Computed values

We ran rev-vdW-DF2 on 4-layer WS₂ with AbA BcB CaC AcA stacking (anion positions in capital letters, lowest atomic plane first) (remark: not checked against measurements; this method probably binds layers somewhat too strongly) and found that its interlayer binding energy (per interface) is 22.62 meV/Å².

When Bi on Ge's site next to C on Ge's site in diamond-cubic Ge [Fd-3m] (at the measured lattice, charge +1, atom: Ge with 1 C at 2.08 Å and 3 Ge at 2.48 to 2.50 Å, 2.1 Å from the defect) is calculated with r²SCAN, the Bader charge of Ge (ground state) is 0.34 e and the change in the Bader charge of Ge (from the perfect crystal) is 0.34 e.

We ran r²SCAN on r²SCAN+rVV10 geometries on an I atom (bonded to 2 Ga of the surface) of reacted SiH2I2 (split into SiH2 (on O) and 2 × I (on Ga)) on clean (010) surface of β-Ga₂O₃ (adsorbate coverage of 0.73 per nm²) (remark: the surface is metastable, as it has a lower form; other products may be lower) and found that its Bader charge of I (ground state) is -0.31 e, its Bader charge of I (with the core hole, counting its charge) is 0.22 e and its adsorbate's gain of Bader electrons with the core hole (which overstates the charge transfer) is 0.42.

When palladium at an interstitial site in ferroelectric lithium tantalate is calculated with HSE06 (remark: the guest may have taken a host atom's site), the distance from the Pd atom to its nearest neighbour, O (charge +4) is 1.97 Å, the distance from the Pd atom to its nearest neighbour, O (charge +3) is 2.01 Å, the distance from the Pd atom to its nearest neighbour, O (charge +2) is 2.17 Å, the distance from the Pd atom to its nearest neighbour, O (charge +1) is 2.14 Å and the distance from the Pd atom to its nearest neighbour, O (charge 0) is 2.05 Å.

When Cl at the (112̄4)[11̄00] symmetric tilt grain boundary of hcp Ru (replacing Ru at the most compressed boundary site, coverage of one solute atom per 0.65 nm²) is calculated with r²SCAN (remark: this method missed its lab check), the segregation energy from a substitutional site in bulk Ru (negative if bound) is -0.58 eV.

We ran PBEsol on HSE06 geometries on a silicon-on-hafnium antisite complexed with a silicon-on-hafnium antisite in hafnium silicate [I4₁/amd, #141] (charge state +2, total spin 1, approximate point group C1) and found that its net spin on all the Hf atoms is -0.02 electrons, its net spin on all the O atoms is 2.04 electrons and its net spin on all the Si atoms is -0.01 electrons.

We ran r²SCAN on La at the coincidence interface of Cu(111) with bcc Ta(110) (one solute atom per 0.78 nm², matched at 14:10 surface cells, rotated by 10.2°, Ta strained by 3.1% and -2.7%) (remark: this method missed its lab check; an idealized interface, with no sites tried inside the Ta; the conductor would break within itself first) and found that its Rice-Wang change in the work of separation per solute atom (negative if embrittling) (solute on the Cu fracture surface) is -2.55 eV and its change in the work of separation per area (solute on the Cu fracture surface) is -0.53 J/m².

We ran ωB97M-V//ωB97X-D3(BJ) on gas-phase dissociative attachment (e + Cr(C₆H₆) → C₆H₆ + Cr⁻) (remark: not checked against measurements) and found that its thermochemical threshold energy at 0 K is -0.51 eV.